MS-PBEl gives HfTaNb2O8 (space group C2/m) (remark: doubtful: it includes the strain energy of another functional's geometry) a ΔE_f of -2.65 eV atom⁻¹.